Calculated properties

Within ωB97X-D3(BJ), gaseous MoCl2(CO)3⁻ (doublet, anion of: tricarbonyldichloromolybdenum) is found to have a shortest Mo–Cl bond length (central atom to ligand) of 2.411 Å, a longest Mo(center)–Cl(ligand) distance of 2.424 Å, a shortest Mo–C bond length (central atom to ligand) of 1.911 Å, a longest Mo(center)–C(ligand) distance of 1.983 Å, a minimum C-Mo-C angle of 80 ° and a maximum bond angle θ(C-Mo-C) of 91 °.